{"formula": "bare cubic TaN(100), distorted", "case": "C atom (bonded to 3 H and N; one of 2 alike) of intact adsorbed SiMe3(NMe2), coverage 0.65 per nm²", "xc": "r²SCAN on r²SCAN+rVV10 geometries", "remark": "the thin slab distorts; the surface is metastable, as it has a lower form; at best metastable, as a reacted form is lower; the hole is probably overscreened in this small cell", "Bader atomic charge q(C) in the core-hole final state, hole charge counted [e]": -0.83, "core-hole-induced increase in the adsorbate's Bader electron count (overestimates CT)": 0.45}
{"formula": "bare Ru(0001) slab", "case": "C atom (bonded to H and 2 C, and to Ru of the surface; one of 3 alike) of intact adsorbed aniline, coverage 0.99 per nm²", "xc": "r²SCAN on r²SCAN+rVV10 geometries", "Bader effective charge of carbon in the ground state [e]": 0.00, "Bader atomic charge q(C) in the core-hole final state, hole charge counted [e]": -1.23, "core-hole-induced increase in the adsorbate's Bader electron count (overestimates CT)": 0.85, "initial-state ΔBE(C 1s) range across like atoms (max − min) [eV]": 0.16}
{"formula": "clean NiSi(010) slab (Miller indices referred to the Pnma cell with b shortest)", "case": "C atom (in C8H13Pt; bonded to 3 H and C) of reacted Pt(MeCp)Me3 (split into C8H13Pt (on Si) and CH3 (on Si)), coverage 0.89 per nm²", "xc": "r²SCAN on r²SCAN+rVV10 geometries", "remark": "the thin slab distorts; the surface is metastable, as it has a lower form; other products may be lower; the hole is probably overscreened in this small cell; a charge-transfer final state, so the main line may lie higher", "Bader atomic charge q(C) in the core-hole final state, hole charge counted [e]": -1.11, "core-hole-induced increase in the adsorbate's Bader electron count (overestimates CT)": 0.52}
{"formula": "bare TiN(100)", "case": "C atom (bonded to 3 H and C; one of 2 alike) of intact adsorbed AlMe2(OiPr), coverage 0.86 per nm²", "xc": "r²SCAN on r²SCAN+rVV10 geometries", "Bader effective charge of carbon in the ground state [e]": 0.07}